Simulation summary

ordered Hf2.5Zr0.5Fe2 [P4/mmm, no. 123] was studied in r²SCAN, where its mean Bader basin volume (Hf) equals 15.6 Å³, its mean Bader basin volume (Zr) equals 21.5 Å³ and its mean Bader basin volume (Fe) equals 17.5 Å³.
Mg2IrIn [I-4m2, no. 119] was studied in r²SCAN, where its mean Bader basin volume (Mg) equals 5.8 Å³, its mean Bader basin volume (Ir) equals 33.6 Å³ and its mean Bader basin volume (In) equals 24.1 Å³.
Within r²SCAN, NbRh2 [Cmmm, no. 65] is found to have a mean Bader basin volume (Nb) of 12.7 Å³ and a mean Bader basin volume (Rh) of 16.0 Å³.
V(C4O4)(OH)·3H2O [P-1, no. 2] was studied in r2SCAN+U+rVV10, where its mean Bader basin volume (V) equals 7.9 Å³, its mean Bader basin volume (H) equals 1.6 Å³, its mean Bader basin volume (C) equals 7.4 Å³ and its mean Bader basin volume (O) equals 16.6 Å³.
Within r²SCAN, Ti3V [Fm-3m] is found to have a mean Bader basin volume (Ti) of 15.3 Å³ and a mean Bader basin volume (V) of 21.5 Å³.
PdAuGe2 [P21/m, no. 11] was studied in r²SCAN, where its mean Bader basin volume (Pd) equals 17.1 Å³, its mean Bader basin volume (Au) equals 20.9 Å³ and its mean Bader basin volume (Ge) equals 16.0 Å³.
MnTi2S6 [C2/m, no. 12] was studied in r2SCAN+rVV10, where its mean Bader basin volume (Mn) equals 8.9 Å³, its mean Bader basin volume (Ti) equals 8.6 Å³ and its mean Bader basin volume (S) equals 24.8 Å³.
K2ZnO2 [Ibam] was studied in r²SCAN, where its mean Bader basin volume (K) equals 19.1 Å³, its mean Bader basin volume (Zn) equals 10.5 Å³ and its mean Bader basin volume (O) equals 17.4 Å³.
Within r2SCAN+U, Na7Fe3O8 [P-1, no. 2] is found to have a mean Bader basin volume (Na) of 8.9 Å³, a mean Bader basin volume (Fe) of 10.2 Å³ and a mean Bader basin volume (O) of 18.6 Å³.
spinel CuCo2Se4 was studied in r²SCAN, where its mean Bader basin volume (Cu) equals 14.7 Å³, its mean Bader basin volume (Co) equals 10.2 Å³ and its mean Bader basin volume (Se) equals 22.0 Å³.
Within r2SCAN+rVV10, TiTaTe4 [P-3m1, no. 164] is found to have a mean Bader basin volume (Ti) of 10.8 Å³, a mean Bader basin volume (Ta) of 15.9 Å³ and a mean Bader basin volume (Te) of 34.3 Å³.
Within r2SCAN+rVV10, C14H14BrNO2 [Cc, no. 9] is found to have a mean Bader basin volume (C) of 9.3 Å³, a mean Bader basin volume (H) of 6.6 Å³, a mean Bader basin volume (O) of 19.3 Å³, a mean Bader basin volume (N) of 11.7 Å³ and a mean Bader basin volume (Br) of 35.7 Å³.
Within r²SCAN, Li2AgAl [F-43m, no. 216] is found to have a mean Bader basin volume (Li) of 3.6 Å³, a mean Bader basin volume (Ag) of 33.8 Å³ and a mean Bader basin volume (Al) of 20.7 Å³.
ScHfPt [Pnma, no. 62] was studied in r²SCAN, where its mean Bader basin volume (Sc) equals 12.0 Å³, its mean Bader basin volume (Hf) equals 15.6 Å³ and its mean Bader basin volume (Pt) equals 33.8 Å³.
LiRaLaS3 [Pnma, no. 62] was studied in r2SCAN+rVV10, where its mean Bader basin volume (Li) equals 3.5 Å³, its mean Bader basin volume (Ra) equals 31.1 Å³, its mean Bader basin volume (La) equals 21.2 Å³ and its mean Bader basin volume (S) equals 34.4 Å³.
Within r²SCAN, ScMnRuSi2 [I-4m2] is found to have a mean Bader basin volume (Sc) of 11.4 Å³, a mean Bader basin volume (Mn) of 12.1 Å³, a mean Bader basin volume (Ru) of 19.8 Å³ and a mean Bader basin volume (Si) of 16.7 Å³.
Ag2Ga13 [R-3m, no. 166] was studied in r²SCAN, where its mean Bader basin volume (Ag) equals 20.2 Å³ and its mean Bader basin volume (Ga) equals 19.1 Å³.
Within r²SCAN, MnRh5 [Amm2, no. 38] is found to have a mean Bader basin volume (Mn) of 10.2 Å³ and a mean Bader basin volume (Rh) of 14.4 Å³.
Sr(NH3)2Br2 [C2/m, no. 12] was studied in r2SCAN+rVV10, where its mean Bader basin volume (Sr) equals 19.3 Å³, its mean Bader basin volume (N) equals 20.4 Å³, its mean Bader basin volume (H) equals 4.3 Å³ and its mean Bader basin volume (Br) equals 45.8 Å³.
C8H12O4S [P21, no. 4] was studied in r2SCAN+rVV10, where its mean Bader basin volume (C) equals 7.3 Å³, its mean Bader basin volume (H) equals 6.4 Å³, its mean Bader basin volume (O) equals 14.4 Å³ and its mean Bader basin volume (S) equals 26.7 Å³.
NaNpCl5 [C2/c, no. 15] was studied in r2SCAN+U, where its mean Bader basin volume (Na) equals 10.4 Å³, its mean Bader basin volume (Np) equals 18.6 Å³ and its mean Bader basin volume (Cl) equals 35.6 Å³.
Within r2SCAN+rVV10, Na2YAcSe4 [P2/m] is found to have a mean Bader basin volume (Na) of 9.9 Å³, a mean Bader basin volume (Y) of 15.7 Å³, a mean Bader basin volume (Ac) of 24.9 Å³ and a mean Bader basin volume (Se) of 40.2 Å³.
AsP [P21/m] was studied in r2SCAN+rVV10, where its mean Bader basin volume (As) equals 24.0 Å³ and its mean Bader basin volume (P) equals 23.1 Å³.
Ti4IrPd [P4/mmm, no. 123] was studied in r²SCAN, where its mean Bader basin volume (Ti) equals 12.4 Å³, its mean Bader basin volume (Ir) equals 22.6 Å³ and its mean Bader basin volume (Pd) equals 21.3 Å³.